Q: What does WC give for a MgHgTe2(100) slab (Pmn21) (9.2 Å film) (remark: doubtful: it includes the strain energy of another functional's geometry)?
A: The γ_surf is 0.32 J/m2.

Task: estimate the DFT-HSE06 result for the V_O⁰ defect (4-fold site) in SrMgS2O8 (R-3) (48-atom cell, from the pure elements).
Answer: formation enthalpy 3.03 eV

Q: What does SevenNet-l3i5 (machine-learned potential) give for Mn4Fe2Pd2CoNi3 (I4mm)?
A: The maximum zone-centre phonon frequency ω_max of the modelled cell is 406.7 cm^-1 and the mixing enthalpy with respect to P4mm Mn2FePdNi2 and P4mm Mn2FePdCo2 is -7.828 meV/atom.

Q: What does DFT (LDA) give for the Ru_Ir⁰ defect (14-fold site) in RuIr2NiAl4 (P4mm) (32-atom cell, from the pure elements) (remark: doubtful: it includes the strain energy of another functional's geometry)?
A: The formation enthalpy is 0.28 eV.

Q: What does PET-OMAD-S (machine-learned potential) give for Cd2Al8As7PS2 (Pm)?
A: The formation energy from the elements is -0.50 eV atom⁻¹.

Q: What does SevenNet-0 (machine-learned potential) give for PdPt5NiSn (Pmmm)?
A: The volume is 15.7 Å3/atom.

Q: What does DFT (LDA) give for a WC-type ZrSe(11-20) slab (5.3 Å film)?
A: The density of states within about 0.2 eV of the Fermi energy is 0.952 states/eV per atom.

Q: What does DFT-r2SCAN give for the (111) surface of Co3Si (Pm-3m) (11.9 Å film)?
A: The electron work function is 4.91 eV.